The reaction O-InMe2* → O-In(CH2)* + CH4 (hydrogen transfer between ligands; following O-H* + InMe3 → O-InMe2* + CH4; the grafted In is bonded to one O and one OH of the surface) on hydroxylated bixbyite In₂O₃(111) surface with a bridging OH density of 3.4 nm⁻² (lateral cell area of 1.78 nm²) was studied in HSE06-D3(BJ)//r2SCAN+rVV10 (remark: not checked against measurements; charge probably enters the slab's conduction band, so it's sensitive to the k-mesh and method; its electronic state is in doubt), where its energy change of reaction, final state = separated products equals 2.05 eV, its reaction energy with products still adsorbed equals 1.86 eV and its desorption energy of the gas-phase product equals 0.20 eV. the reaction AlBrCl2* → AlBrCl* + Cl* on Al-terminated D023-ZrAl3(110) was studied in r2SCAN+rVV10//rev-vdW-DF2 (remark: this method puts whole depositions too far uphill), where its reaction energy at infinite separation of the adsorbed species equals -0.01 eV. the reaction CHNC* → CH* + CN* on Pt(111) was studied in r2SCAN+rVV10//rev-vdW-DF2 (remark: not checked against measurements), where its reaction energy at infinite separation of the adsorbed species equals -0.62 eV. The etch step F2(g) → F (on a further Si) + F (on the site's neighbour Si), with none of the surface's bonds parted (the first reaction of F2 near the Si-Si back bond of (*Si)2(*SiH)SiH; doped with P; P in place of a subsurface Si, two bonds from the site) on Si(100)-(2×1), with one H on each dimer atom (1.18 nm² cell) was studied in r2SCAN+rVV10 (remark: not checked against measurements; a state is metallic, and so sensitive to the k-mesh; for very heavy doping, and the dopant's effect is uncertain by about 0.1 eV), where its ΔE_rxn from isolated reactants to product equals -5.35 eV. Within optB88-vdW//rev-vdW-DF2, cleavage of Si₃H₈* into SiH₃SiHSiH₃* + H* on a Mo₃Si(110) slab terminated by Si and pre-covered by 3.7 PF₃ per nm² (lateral cell area: 1.35 nm²) (remark: not checked against measurements; the layer rearranges into a higher form than its reference, and a lower one may exist) is found to have a reaction energy at infinite separation of the adsorbed species of -0.19 eV. The etch step (*GeI)(*Si)2SiI → (*Si)2SiI2 + *Ge (I moving from its neighbour; once the site has reacted with 1 I2) on bare p(2×2)-reconstructed Si₀.₅Ge₀.₅(100) with buckled dimers (1.22 nm² slab model) was studied in r2SCAN+rVV10 (remark: not checked against measurements; one random arrangement of the alloy; other bonds change too), where its reaction energy (to the product, at the best site found) equals 2.83 eV. Within RPBE//r2SCAN+rVV10, the reaction O-H* + InMe2(dmp) → O-InMe(dmp)* + CH4 (first ligand exchange; dmp = 3-dimethylaminopropyl) on hydroxylated α-Al₂O₃ (0001) with a bridging OH density of 15.3 nm⁻² (lateral cell size 1.37 nm²) (remark: not checked against measurements) is found to have an energy of reaction ΔE_r (reactants and products both separated) of 0.00 eV, an energy of the separated products relative to the separated reactants for the best site identified of -0.02 eV, a pre-desorption reaction energy E_rxn (vs. separated reactants) of 0.16 eV and an E_des of the gas-phase product of -0.16 eV. Within rev-vdW-DF2, the reaction HCOOH* → HCO* + OH* on Ir(111) precovered with 2.9 CH2CHCH2 per nm² (1.03 nm² cell) (remark: not checked against measurements) is found to have a reaction energy at infinite separation of the adsorbed species of -0.04 eV. Within rev-vdW-DF2 on r2SCAN+rVV10 geometries, the reaction P-O + H2S → P-SH + H-O of one molecule with one P-O bond in P2O5-SiO2 glass with an atomic ratio Si:P of 8:1 (model composition Si₃₂P₄O₇₄) (mean from a sample of 3 typical bonds) (remark: the same calculation in r2SCAN+rVV10 missed its lab check on reaction energies; the glass is a bond-switching model) is found to have a reaction energy relative to the gas-phase molecule and the pristine glass (negative = exothermic) of 0.89 eV. Within RPBE//r2SCAN+rVV10, the etch step (*Sb)2(*SbH)GaBr → the surface without it + GaBr(g) (GaBr leaving; once the site has reacted with 1 HBr) on bare GaSb(110) surface (A = 1.58 nm² per surface cell) (remark: not checked against measurements; it's only for a move to another site) is found to have a ΔE_rxn (to adsorbed products) of 0.52 eV. The reaction Si-O + H2 → Si-H + H-O of one molecule with one Si-O bond in non-crystalline Hf₂Si₂O₅N₂ (one 1.61 Å Si–O bond chosen for a low transition state, attacked Si bonded to 3 O and 1 N, leaving O bonded to 1 Si and 1 Hf at 97° to the bond) was studied in rev-vdW-DF2 on r2SCAN+rVV10 geometries (remark: the same calculation in r2SCAN+rVV10 missed its lab check on reaction energies; a learned potential made the glass; other bonds change too; the search is unsure in glasses with a metal; the attacked bond doesn't fully break), where its reaction energy relative to the gas-phase molecule and the pristine glass (negative = exothermic) equals 0.94 eV. Within RPBE//rev-vdW-DF2, the reaction SiCl* → Cl* + Si* on Ru/Si-terminated CsCl-type RuSi(110) precovered with 6.2 P per nm² (lateral cell area: 0.97 nm²) (remark: not checked against measurements; the surface itself rearranges) is found to have a reaction energy at infinite separation of the adsorbed species of 0.82 eV. Within rev-vdW-DF2, CH₂C(CH)N* → CH₂CCH* + N* on θ-CuAl₂(101) (Al/Cu-terminated) (remark: not checked against measurements; the surface itself rearranges) is found to have a reaction energy at infinite separation of the adsorbed species of -0.03 eV. CH₃OH(ads) → CH₂OH(ads) + H(ads) on Rh(211) at a Cl precoverage of 5.6 nm⁻² (lateral cell area: 1.07 nm²) was studied in RPBE//rev-vdW-DF2 (remark: not checked against measurements), where its reaction energy at infinite separation of the adsorbed species equals 0.41 eV. The reaction Cl* + H* → HCl(g) (recombinative desorption) at two bonded surface atoms (In-Cl and N-H) on otherwise clean InN(11-20) (1.40 nm² cell) was studied in ωB97M-V//r2SCAN+rVV10 (remark: not checked against measurements), where its energy change of reaction, final state = separated products equals 2.81 eV. The etch step (*N)2(*NH)Si(SH) + HCl(g) → (*N)2(*NH)SiCl + H2S(g) (HCl replacing SH) on β-Si3N4(0001) with 6.0 NH2 and 6.0 NH per nm² (1.50 nm² cell) was studied in rev-vdW-DF2//r2SCAN+rVV10 (remark: not checked against measurements), where its energy of reaction for infinitely separated reactants and products equals -0.33 eV, its energy change on forming the adsorbed products from the separated reactants equals -0.59 eV and its desorption energy E_des of the volatile product equals 0.26 eV.